First-principles data

transition-state theory on RPBE//r²SCAN+rVV10 predicts that the etch step (*Si)GeCl3 → *SiCl + GeCl2(g) (GeCl2 leaving; once the site has reacted with 2 Cl2) on dimerized Si₀.₅Ge₀.₅(100)-(2×1) with all dimer atoms singly capped by chlorine (at the Ge that starts bonded to Cl at 2.18, Cl at 2.18, Cl at 2.20, Cl at 2.77 and Si at 2.53 Å, whose 2.18 Å bond breaks, whose 2.53 Å bond breaks, 1.22 nm² cell) (remark: r2SCAN+rVV10 missed its lab check on barriers; a lower path may exist; includes the strain of a crowded layer; one random arrangement of the alloy) has a log10 of the rate constant of crossing the barrier in s⁻¹ (25 °C) of 8.1, a log10 of the rate constant of crossing the barrier in s⁻¹ (250 °C) of 10.2 and a log10 of the rate constant of crossing the barrier in s⁻¹ (600 °C) of 11.3.
transition-state theory on RPBE//r²SCAN+rVV10 gives the reaction O-CrO2Cl* + H2O → O-CrO2(OH)* + HCl (co-reactant's ligand exchange; following O-H* + CrO2Cl2 → O-CrO2Cl* + HCl; the grafted Cr is bonded to one O of the surface) on OH-terminated α-cristobalite SiO₂(101), 4.9 single SiOH/nm² (1.63 nm² cell) (remark: r2SCAN+rVV10 missed its lab check on barriers; this method's largest rise lies between other states) a log10 of the rate constant of crossing the barrier in s⁻¹ (from the adsorbed state, 300 °C) of 5.0 and a log10 of the rate constant of crossing the barrier in s⁻¹ (from the adsorbed state, 400 °C) of 6.2.
transition-state theory on HSE06-D3(BJ)//r²SCAN+rVV10 gives the reaction In (second layer) + Ge (top layer) → In (top layer) + Ge (second layer) (direct exchange between the top two layers; the two bonded atoms swap places directly, with no adatom or vacancy to help) on clean Ge(001)-(2×1) (2.56 nm² cell) (remark: not checked against measurements; its electronic state is in doubt; the reference surface relaxed to a lower form) a log10 of the rate constant of crossing the barrier in s⁻¹ (300 °C) of 5.0, a log10 of the rate constant of crossing the barrier in s⁻¹ (400 °C) of 6.2 and a log10 of the rate constant of crossing the barrier in s⁻¹ (500 °C) of 7.1.
transition-state theory on HSE06-D3(BJ)//r²SCAN+rVV10 predicts that the etch step (*N)HfF3 + HF(g) + H2O(g) → *NH + HfF4(g) + H2O(g) (HF breaking the last Hf-N back bond, with H2O as the proton's relay; once the site has reacted with 2 HF; Hf in place of the reacting Si atom; the site also has a dative bond to *NH2) on β-Si3N4(0001) with 6.0 NH2 and 6.0 NH per nm² (1.50 nm² cell) (remark: r2SCAN+rVV10 missed its lab check on barriers; a higher saddle may lie on the way; the products lie above the transition state) has a log10 of the rate constant of crossing the barrier in s⁻¹ (from the adsorbed state, 25 °C) of -7.2, a log10 of the rate constant of crossing the barrier in s⁻¹ (from the adsorbed state, 250 °C) of 1.1 and a log10 of the rate constant of crossing the barrier in s⁻¹ (from the adsorbed state, 600 °C) of 5.4.
transition-state theory on ωB97M-V//r²SCAN+rVV10 predicts that the reaction Cl* + H* → HCl(g) (recombinative desorption) at two top atoms that face each other across a trough (Ga-Cl and Sb-H) on otherwise clean GaSb(110) (1.58 nm² cell) (remark: r2SCAN+rVV10 missed its lab check on barriers; the products lie above the transition state) has a log10 of the rate constant of crossing the barrier in s⁻¹ (400 °C) of 7.4, a log10 of the rate constant of crossing the barrier in s⁻¹ (550 °C) of 8.4 and a log10 of the rate constant of crossing the barrier in s⁻¹ (700 °C) of 9.1.
transition-state theory on rev-vdW-DF2//r²SCAN+rVV10 predicts that the reaction Si2H5* + H* → SiH2* + SiH4(g) (elimination from an adsorbed fragment; the group's SiH3 leaves with the other site's H) at two bonded surface atoms (Ge-Si2H5 and Ge-H) on otherwise H-terminated Ge(110) (1.36 nm² cell) (remark: not checked against measurements) has a log10 of the rate constant of crossing the barrier in s⁻¹ (300 °C) of -3.3, a log10 of the rate constant of crossing the barrier in s⁻¹ (400 °C) of -0.8 and a log10 of the rate constant of crossing the barrier in s⁻¹ (500 °C) of 1.1.
transition-state theory on HSE06-D3(BJ)//r²SCAN+rVV10 predicts that the reaction O-H* + CoCp(CO)2 → O-Co(CO)2* + CpH (first ligand exchange) on hydroxylated α-Al₂O₃(0001) surface (15.3 bridging OH nm⁻²) (1.37 nm² cell) (remark: r2SCAN+rVV10 missed its lab check on barriers) has a log10 of the rate constant of crossing the barrier in s⁻¹ (from the adsorbed state, 100 °C) of -24.5, a log10 of the rate constant of crossing the barrier in s⁻¹ (from the adsorbed state, 200 °C) of -16.7, a log10 of the rate constant of crossing the barrier in s⁻¹ (from the adsorbed state, 300 °C) of -11.5 and a log10 of the rate constant of crossing the barrier in s⁻¹ (from the adsorbed state, 400 °C) of -7.9.
transition-state theory on HSE06-D3(BJ)//r²SCAN+rVV10 predicts that the ligand transfer F* + Al(CH3)2(OCH3) → OCH3* + AlF(CH3)2, which hands OCH3 to a top La atom (originally bonded to 9 F) on LaF3(0001) (1.33 nm² cell) (remark: r2SCAN+rVV10 missed its lab check on barriers; a higher saddle may lie on the way; a lower path may exist; other bonds change too; the products lie above the transition state) has a log10 of the rate constant of crossing the barrier in s⁻¹ (from the adsorbed state, 150 °C) of -2.8, a log10 of the rate constant of crossing the barrier in s⁻¹ (from the adsorbed state, 250 °C) of 0.1 and a log10 of the rate constant of crossing the barrier in s⁻¹ (from the adsorbed state, 350 °C) of 2.0.